DFT results

La3Al15Hf5O37 in Cc by MACE-MPA-0 (machine-learned potential) -> enthalpy of formation -3.24 eV per atom